First-principles data

harmonic transition-state theory on optB88-vdW//rev-vdW-DF2 run on the reaction Ir(acac)2* + H* → Ir(acac)* + Hacac* on Ir(100), Hacac: acetylacetone (enol), acac: acetylacetonate (remark: the same calculation in rev-vdW-DF2 missed its lab check on barriers; the saddle is only one stage's, and another may be higher; the barrier may be far too high, as the path may not begin at the reactant's lowest pose; DFT didn't follow the whole path; the saddle is mainly another motion than the bond's breaking) finished: log10 k_fwd (s⁻¹ per site, unit coverages) at 200 °C = -9.2, log10 k_fwd (s⁻¹ per site, unit coverages) at 300 °C = -5.4, log10 k_fwd (s⁻¹ per site, unit coverages) at 400 °C = -2.7, log10 of the backward rate constant in site⁻¹ s⁻¹ at 300 °C and unit coverages = -4.7
harmonic transition-state theory on r2SCAN+rVV10//rev-vdW-DF2 run on reaction chd* → cyclo[CH2CHCHCHCHCH]* + H* on Rh(111) precovered with 1.9 (MeCp) per nm², 1.57 nm² cell, chd: 1,3-cyclohexadiene (remark: the same calculation in rev-vdW-DF2 missed its lab check on clean surfaces' barriers; the saddle is mainly another motion than the bond's breaking; the slab's lower magnetic state isn't used; may be too fast, as any rise to the separated fragments isn't counted) finished: log10 of the forward rate coefficient in s⁻¹ at 200 °C = 9.3, log10 of the forward rate coefficient in s⁻¹ at 300 °C = 9.9, log10 of the forward rate coefficient in s⁻¹ at 400 °C = 10.4